Calculated properties

MnCo2Pt8 in C2/m, #12 by MS-PBEl → magnetization M 0.9 μB/atom